Calculated properties

formula; case; theory; remark; ⁶⁷Zn NMR quadrupolar coupling parameter C_Q [MHz]; quadrupole asymmetry parameter η
InGaZnO4 (amorphous, low density, 4.75 g/cm³); "Zn atom (with a share of the trapped electrons; neighbours O at 1.92 and 2.02 Å; nearest metal Zn at 2.32 Å; 4.16 Å from the defect) at interstitial H (charge -1; as a hydroxyl; nearest metals Zn at 2.4 Å, Zn at 2.4 Å, Zn at 2.5 Å, Zn at 2.5 Å and Ga at 2.6 Å)"; LAK on r²SCAN geometries; "such values missed their lab check; a learned potential made the glass; it may ionize in a larger cell; metals trap two of the electrons, and in HSE06 such forms are almost never as stable as charge +1"; 40.3; 0.55